DFT results

- monoclinic HfO2, strontium-strontium pair (SrHf–SrHf): HSE06 metastable ε(4-/3-) − E_v 1.80 eV, metastable E_c − ε(4-/3-) 3.89 eV
- ordered Hf0.5Zr0.5O2 (space group Pc, monoclinic), fluorine-vacancy pair (FO–VHf), long-range-ordered alloy: r²SCAN (remark: F_O–v_Hf can rearrange into a lower defect) metastable ε(2-/-) − E_v 0.97 eV, metastable ε(3-/2-) − E_v 0.69 eV